We ran HSE06 (relaxed in HSE06) on Cl on O's site in amorphous In-Ga oxide (In:Ga = 1:2) (at an O site originally bonded to Ga at 1.79 Å, Ga at 1.83 Å) (remark: a learned potential made the glass; not checked against measurements; one site in one model) and found that its Fermi level, counted upwards from the conduction band minimum, at which the ion takes two electrons and parts into a neutral O vacancy and a distant ion (charge +1) is -0.22 eV.